DFT results

1. rutile TiO2 (P42/mnm), Ce on Ti's site: hybrid DFT (HSE06) (remark: this charge state isn't settled) minimum Ce–O interatomic distance in charge state +2 2.06 angstrom, magnitude of the Ce displacement from its lattice site for defect charge +2 0.57 angstrom
2. alpha-TeO2 (P41212), Ce on Te's site: hybrid DFT (HSE06) (remark: this charge state isn't settled) minimum Ce–O interatomic distance in charge state -3 2.32 angstrom, magnitude of the Ce displacement from its lattice site for defect charge -3 0.51 angstrom
3. tetragonal BaTiO3 (P4mm), Ce on Ti's site: DD-RSH-CAM (remark: the perfect host is probably unstable at 0 K; this charge state isn't settled) minimum Ce–O interatomic distance in charge state +1 2.15 angstrom, magnitude of the Ce displacement from its lattice site for defect charge +1 0.10 angstrom, minimum Ce–O interatomic distance in charge state 0 2.15 angstrom, magnitude of the Ce displacement from its lattice site for defect charge 0 0.10 angstrom
4. ferroelectric lithium metatantalate (R3c), point defect Ce_Li: DFT (r2SCAN) minimum Ce–O interatomic distance in charge state +3 2.15 angstrom, magnitude of the Ce displacement from its lattice site for defect charge +3 0.45 angstrom, minimum Ce–O interatomic distance in charge state +2 2.23 angstrom, magnitude of the Ce displacement from its lattice site for defect charge +2 0.52 angstrom, minimum Ce–O interatomic distance in charge state +1 2.23 angstrom, magnitude of the Ce displacement from its lattice site for defect charge +1 0.62 angstrom